Simulation summary

NbS₂, freestanding sheet, bilayer, 0° twist, S atop Nb; PBE+D3(BJ); length of lattice vector a: 3.326 angstrom; avg. NN distance r_NN: 2.468 angstrom; thickness between the outermost atoms: 9.075 angstrom; vertical separation of the two layer centers: 5.968 angstrom
InSe, freestanding sheet, 180°-twisted bilayer, Se-on-In stacking; PBE+D3(BJ); length of lattice vector a: 4.022 angstrom; avg. NN distance r_NN: 2.659 angstrom; thickness between the outermost atoms: 13.78 angstrom; vertical separation of the two layer centers: 8.396 angstrom
HfZrO₄ (space group Pc, No. 7); DFT-PBE; length of lattice vector a: 5.171 angstrom; b: 5.223 angstrom; cell length c: 5.352 angstrom; D_calc: 7.777 g/cm³; avg. NN distance r_NN: 2.091 angstrom; ∠(a, c) of the conventional cell: 99.70 deg
WS2, sheet, two layers, turned 180°, S over a hollow; PBE+D3(BJ); length of lattice vector a: 3.158 angstrom; avg. NN distance r_NN: 2.409 angstrom; thickness between the outermost atoms: 9.298 angstrom; vertical separation of the two layer centers: 6.146 angstrom
PbSnSSe (space group P4/mmm, No. 123); DFT (LDA); length of lattice vector a: 4.146 angstrom; cell length c: 5.877 angstrom; D_calc: 7.184 g/cm³; avg. NN distance r_NN: 2.931 angstrom; average bond length from Pb to its 6 closest atoms: 2.934 angstrom
TaS₂, freestanding sheet, 2L, θ = 180°, S atop S; PBE+D3(BJ); length of lattice vector a: 3.307 angstrom; avg. NN distance r_NN: 2.469 angstrom; thickness between the outermost atoms: 9.627 angstrom; vertical separation of the two layer centers: 6.488 angstrom
ScSbSe2Te, sheet; PBE+D3(BJ); length of lattice vector a: 3.984 angstrom; avg. NN distance r_NN: 2.800 angstrom; thickness between the outermost atoms: 6.767 angstrom
TaSe₂, freestanding sheet, 2L, θ = 180°, Se-over-hollow registry; PBE+D3(BJ); length of lattice vector a: 3.431 angstrom; avg. NN distance r_NN: 2.597 angstrom; thickness between the outermost atoms: 9.570 angstrom; vertical separation of the two layer centers: 6.199 angstrom
Zn₂PBr, freestanding sheet, 180°-twisted bilayer, Br-on-Zn stacking; PBE+D3(BJ); length of lattice vector a: 3.980 angstrom; avg. NN distance r_NN: 2.363 angstrom; thickness between the outermost atoms: 10.45 angstrom; vertical separation of the two layer centers: 6.820 angstrom
rutile VO2 (space group P42/mnm); DFT-PBEsol; length of lattice vector a: 4.540 angstrom; cell length c: 2.807 angstrom; D_calc: 4.762 g/cm³; avg. NN distance r_NN: 1.907 angstrom; average bond length from V to its 6 closest atoms: 1.911 angstrom [experiment: a = 4.55, c = 2.86 Å (rutile, high-temperature phase, above 68 C), density 4.65 g/cm³ (tetragonal, theoretical density)]
GaSe, freestanding sheet, 2L, θ = 180°, Se atop Se; r2SCAN+D3(BJ); length of lattice vector a: 3.749 angstrom; avg. NN distance r_NN: 2.444 angstrom; thickness between the outermost atoms: 13.42 angstrom; vertical separation of the two layer centers: 8.670 angstrom
Si₃H, freestanding sheet, bilayer, 0° twist, H atop Si; rev-vdW-DF2; length of lattice vector a: 3.850 angstrom; thickness between the outermost atoms: 21.40 angstrom; vertical separation of the two layer centers: 11.30 angstrom
BiSbSTe₂, freestanding sheet, parallel bilayer, Te-on-Te stacking; PBE+D3(BJ); length of lattice vector a: 4.169 angstrom; avg. NN distance r_NN: 2.961 angstrom; thickness between the outermost atoms: 17.74 angstrom; vertical separation of the two layer centers: 10.76 angstrom
TiTe₂, freestanding sheet, bilayer, 180° twist, Te above subsurface Te; PBE+D3(BJ); length of lattice vector a: 3.664 angstrom; avg. NN distance r_NN: 2.751 angstrom; thickness between the outermost atoms: 10.17 angstrom; vertical separation of the two layer centers: 6.636 angstrom
GeSe₂, freestanding sheet, bilayer, parallel stacking, Se above subsurface Se; PBE+D3(BJ); length of lattice vector a: 3.586 angstrom; avg. NN distance r_NN: 2.568 angstrom; thickness between the outermost atoms: 8.999 angstrom; vertical separation of the two layer centers: 5.959 angstrom
In₂GaP₂Sb (space group P3m1, No. 156); DFT-PBEsol; length of lattice vector a: 4.194 angstrom; cell length c: 10.41 angstrom; D_calc: 5.060 g/cm³; avg. NN distance r_NN: 2.507 angstrom; average bond length from P to its 4 closest atoms: 2.511 angstrom